Computed values

PET-OMat-S (machine-learned potential) gives CsKNa2C4 (Pmm2) a G_VRH of 8.12 GPa, a Young's modulus (Voigt–Reuss–Hill average) of 21.73 GPa, a Γ-point frequency of the computational cell's topmost phonon branch of 1833 cm^-1, a ΔH_mix relative to KNaC₂ (Pmmn) and CsNaC₂ (Pmmn) of 15.40 meV atom⁻¹, a ν_H of 0.338 and a longitudinal acoustic velocity (polycrystalline average) of 3.678 km s⁻¹.
PET-MAD-S 1.6 (machine-learned potential) predicts that BeHg₃S₄ (No. 215) has a G_VRH of 23.24 GPa, a Young's modulus (Voigt–Reuss–Hill average) of 62.19 GPa, a C11 of 83.35 GPa, a C12 of 54.42 GPa, a C44 of 31.93 GPa and a ν_H of 0.338.
MACE-MPA-0 (machine-learned potential) gives ScMnCo4 (F-43m) a G_VRH of 53.81 GPa, a Young's modulus (Voigt–Reuss–Hill average) of 140.9 GPa, a C11 of 185.5 GPa, a C12 of 91.69 GPa, a C44 of 58.97 GPa and a Γ-point frequency of the computational cell's topmost phonon branch of 288.0 cm^-1.
GGA-PBEsol gives Pb₃Sn₂S₃Se₂ (No. 160) a G_VRH of 32.25 GPa, a Young's modulus (Voigt–Reuss–Hill average) of 81.53 GPa, a C11 of 98.32 GPa, a C12 of 29.66 GPa, a C13 of 44.82 GPa and a C33 of 83.19 GPa.